Calculated properties

[hybrid DFT (HSE06)] TaRu5 (Cmmm): B_0 = 317 GPa
[HISS] CaCu₄Pd (#216): B_0 = 93 GPa
[PET-OMat-S (machine-learned potential)] AuCuPt₂ (#123): B_0 = 176 GPa
[PET-OMAD-S (machine-learned potential)] ordered W₀.₅Mo₀.₅Ru₂Cu (#38): B_0 = 280 GPa
[EAM (force field)] MoNi₂ (#191): B_0 = 130 GPa
[DFT-PBEsol] AlBa₂O₆Ta (#225): B_0 = 176 GPa
[DFT-PBEsol] CuFeGa₂Ir₂Ti₂ (#115): B_0 = 217 GPa
[DFT (r2SCAN)] ScPtBi (F-43m): B_0 = 109 GPa
[PET-OMat-S (machine-learned potential)] Ba2N2Cl (C2/c): B_0 = 34 GPa
[hybrid DFT (HSE06)] AsIn₃P₃Sb (#38): B_0 = 49 GPa
[MACE-MPA-0 (machine-learned potential)] CoIrMgZr (#216): B_0 = 141 GPa
[rev-vdW-DF2] As₂Ir₂Sr (#139): B_0 = 97 GPa
[SevenNet-0+D3(BJ) (machine-learned potential)] Bi₃ScSe₂Te₄ (#6): B_0 = 34 GPa
[PET-OMat-S (machine-learned potential)] Sc3Co6AlIn2 (C2/m): B_0 = 132 GPa
[PET-OMat-S (machine-learned potential)] LuSe₄Ta (#15): B_0 = 59 GPa
[rev-vdW-DF2] GeGaAsS (P3m1): B_0 = 32 GPa
[DFT-PBEsol] Ge₄Rh₄ScTi (#65): B_0 = 164 GPa
[DFT-PBEsol] CaMg₃N₄Sn (#8): B_0 = 104 GPa
[hybrid DFT (HSE06)] NbVRh2Pt2Zn2 (C222): B_0 = 215 GPa
[DFT-PBEsol] CuNi₂W (#123): B_0 = 231 GPa
[DFT-PBEsol] MoTaZn₄ (#216): B_0 = 181 GPa
[hybrid DFT (HSE06)] BeCd₄Te₆Zn (#8): B_0 = 44 GPa
[DFT-PBEsol] PtAgCu (I4mm): B_0 = 181 GPa
[hybrid DFT (HSE06)] Hf₂PdRu (#225): B_0 = 181 GPa